Computed values

Within harmonic transition-state theory on RPBE//rev-vdW-DF2, MoOCl$_{4}$(a) → MoCl$_{4}$(a) + O(a) on the Mo(321) surface with a preadsorbed aluminum density of 5.4 atoms/nm² (1.11 nm² surface supercell) (remark: may be too fast, as any rise to the separated fragments isn't counted) is found to have a log10 of the reactive sticking coefficient at 300 °C of 0.0.
Within harmonic transition-state theory on optB88-vdW//rev-vdW-DF2, the elementary step HCOOH* → HCO* + OH* over Rh(111) in the presence of 3.0 preadsorbed PF$_{3}$ species per nm² (1.01 nm² surface supercell) (remark: the same calculation in rev-vdW-DF2 missed its lab check on clean surfaces' barriers; the barrier may be too high, as the path starts above the reactants' lowest state; any barrier to entering the layer is left out) is found to have a log10(s$_{r}$) at 300 °C, with s$_{r}$ the reactive sticking coefficient without blocking by the layer of -1.8.
the reaction CH3CH2OH* → CH2CH2OH* + H* on Ru(0001) precovered with 5.9 Cl per nm² (1.02 nm² cell) was studied in harmonic transition-state theory on RPBE//rev-vdW-DF2 (remark: the barrier may be too high, as the path starts above the reactants' lowest state; any barrier to entering the layer is left out), where its log10(s$_{r}$) at 300 °C, with s$_{r}$ the reactive sticking coefficient without blocking by the layer equals -14.1.